Q: What does ωB97X-D3(BJ) give for the association complex formed by TaH3Br2 and SiH4 in the gas phase before they exchange ligands to yield TaH4Br and SiH3Br (singlet)?
A: The Ta-Br bond length (bond that breaks during the reaction) is 2.49 Å, the Mayer bond order of the Ta–Br bond broken in the reaction is 1.01, the Si-H bond length (bond that breaks during the reaction) is 1.54 Å, the Mayer bond order of the Si–H bond broken in the reaction is 0.67, the Ta–H distance (bond formed in the reaction) is 2.05 Å and the Mayer bond order of the Ta–H bond formed in the reaction is 0.24.

Q: What does ωB97X-D3(BJ) give for an intermediate in the homogeneous gas-phase conversion of Ta(OH)3Br2 and H2O into Ta(OH)4Br and HBr via protolysis (singlet, whose only reacting bonds are the old H-O and the new Ta-O)?
A: The Ta-Br bond length (bond that breaks during the reaction) is 3.68 Å, the Mayer bond order of the Ta–Br bond broken in the reaction is 0.14, the H-O bond length (bond that breaks during the reaction) is 1.03 Å, the Mayer bond order of the H–O bond broken in the reaction is 0.76, the Ta–O distance (bond formed in the reaction) is 2.18 Å and the Mayer bond order of the Ta–O bond formed in the reaction is 0.52.